Computed values

With DFT-r2SCAN, we obtain for AuNi2VS4 [P-42m] (on the lattice of AgNi2VS4) an average DOS within approximately ±0.2 eV of the Fermi level of 0.588 states/eV per atom, a spin polarisation near the Fermi level of -88.10 % and a maximum local spin moment of 0.701 μB.
Calculations on trigonal tungsten molybdenum cobalt silicide W₂MoCo₂Si₄ [No. 156] with DFT-r2SCAN yield an average DOS within approximately ±0.2 eV of the Fermi level of 0.288 states/eV per atom, a Voigt–Reuss–Hill shear modulus of 55.15 GPa, a VRH-averaged elastic modulus E of 151.5 GPa, an elastic stiffness coefficient c11 of 263.0 GPa, an elastic stiffness coefficient c12 of 179.2 GPa and an elastic stiffness coefficient c13 of 152.7 GPa.
With r²SCAN+D3(BJ)-ATM, we obtain for orthorhombic Mg-Ru-Al compound MgRuAl [No. 38] (constrained to the MgRuGa lattice) an average DOS within approximately ±0.2 eV of the Fermi level of 0.332 states/eV per atom.
With mBEEF, we obtain for cubic Ni-In compound Ni₂In [No. 227] an average DOS within approximately ±0.2 eV of the Fermi level of 1.129 states/eV per atom and a relative energy vs. the P63/mmc polymorph of 0.32 meV per atom.
Calculations on Ti5Ru3 [P4/mmm] (+1.6% biaxial strain in the (100) plane) with TM yield an average DOS within approximately ±0.2 eV of the Fermi level of 0.761 states/eV per atom.
With mTASK, we obtain for ScNbRuIn [P4mm] (+0.8% uniaxial strain along [100]) an average DOS within approximately ±0.2 eV of the Fermi level of 0.683 states/eV per atom and an average electron speed at the Fermi level of 2.698 10⁵ m/s.
Calculations on tetragonal zirconium tungsten silicide Zr₂WSi₂ [No. 127] ((001)-plane biaxial strain: +2.4%) with TM yield an average DOS within approximately ±0.2 eV of the Fermi level of 0.320 states/eV per atom, an energy difference ΔE with respect to the unstrained lattice of 20.43 meV per atom and an average in-plane stress (tensile positive) of 7.915 GPa.
Calculations on tetragonal Ta-Fe-Ni compound TaFeNi₂ [No. 123] with r²SCAN+SOC yield an average DOS within approximately ±0.2 eV of the Fermi level of 0.529 states/eV per atom, a maximum local spin moment of 1.548 μB and a highest atom-resolved orbital moment mL in absolute value of 0.055 μB.
With DFT-HSE06, we obtain for monoclinic niobium tungsten molybdenum telluride NbWMoTe₆ [No. 8] an average DOS within approximately ±0.2 eV of the Fermi level of 0.372 states/eV per atom.
Calculations on tetragonal Mg-Lu-Ga compound Mg₃Lu₄Ga [No. 123] with r²SCAN-L yield an average DOS within approximately ±0.2 eV of the Fermi level of 0.769 states/eV per atom.
Calculations on orthorhombic Ni-Ag compound Ni₃Ag [No. 25] with DFT-HSE06 yield an average DOS within approximately ±0.2 eV of the Fermi level of 0.396 states/eV per atom, a spin polarisation near the Fermi level of -44.13 % and a maximum local spin moment of 0.971 μB.
With DFT-r2SCAN, we obtain for trigonal Ir-Pt-Ag compound IrPt₄Ag₃ [No. 156] an average DOS within approximately ±0.2 eV of the Fermi level of 0.974 states/eV per atom, a spin polarisation near the Fermi level of -0.62 % and a maximum local spin moment of 0.618 μB.